{"formula": "BaHAt", "sg": "P4/nmm, tetragonal", "case": "neutral interstitial Ba (Ba_{i}), 24-atom supercell", "xc": "DFT-r2SCAN", "maximum atomic displacement in the host lattice [Å]": 0.476}
{"formula": "LaScC", "sg": "Pmmn, orthorhombic", "case": "neutral interstitial Sc (Sc_{i}), 36-atom supercell", "xc": "DFT-r2SCAN", "remark": "doubtful: the result may have an error that comes from the set-up or the analysis", "maximum atomic displacement in the host lattice [Å]": 2.787}
{"formula": "Ga3Al3PAs5", "sg": "P1, triclinic", "case": "neutral interstitial Al (Al_{i}), 24-atom supercell", "xc": "DFT-r2SCAN", "maximum atomic displacement in the host lattice [Å]": 2.373}
{"formula": "cesium tetrachloroferrate(III) (CsFeCl4)", "sg": "Pnma, orthorhombic", "case": "neutral interstitial Cl (Cl_{i}), 24-atom supercell", "xc": "DFT-r2SCAN", "maximum atomic displacement in the host lattice [Å]": 1.655}
{"formula": "Gd5V2O12", "sg": "C2, monoclinic", "case": "neutral missing O atom (Va_{O}) (site 6 of 6), 38-atom supercell", "xc": "DFT-PBEsol", "maximum atomic displacement in the host lattice [Å]": 0.300}
{"formula": "PtPbAsO6", "sg": "P312, trigonal", "case": "neutral interstitial H atom (H_{i}), 27-atom supercell", "xc": "DFT-r2SCAN", "maximum atomic displacement in the host lattice [Å]": 0.253}
{"formula": "Zr4RhCo", "sg": "I422, tetragonal", "case": "neutral interstitial H atom (H_{i}), 24-atom supercell", "xc": "DFT-r2SCAN", "maximum atomic displacement in the host lattice [Å]": 0.092}
{"formula": "Ru5AuGa6", "sg": "Immm", "case": "neutral Ga vacancy (next to 1 Au, 6 Ga and 7 Ru), 24-atom cell", "xc": "DFT-r2SCAN", "maximum atomic displacement in the host lattice [Å]": 0.147}
{"formula": "K5PdO2Br", "sg": "P4/mmm, tetragonal", "case": "neutral interstitial K (K_{i}), 36-atom supercell", "xc": "DFT-r2SCAN", "maximum atomic displacement in the host lattice [Å]": 0.285}
{"formula": "MgYSn2", "sg": "I4/mmm, tetragonal", "case": "neutral interstitial Sn (Sn_{i}), 36-atom supercell", "xc": "DFT-r2SCAN", "maximum atomic displacement in the host lattice [Å]": 1.376}
{"formula": "Sn3Ge4", "sg": "P-1, triclinic", "case": "neutral interstitial Sn (Sn_{i}), 28-atom supercell", "xc": "DFT-r2SCAN", "maximum atomic displacement in the host lattice [Å]": 1.424}
{"formula": "CaPbSn2O6", "sg": "Amm2, orthorhombic", "case": "neutral interstitial O (O_{i}), 30-atom supercell", "xc": "DFT-HSE06", "maximum atomic displacement in the host lattice [Å]": 1.425}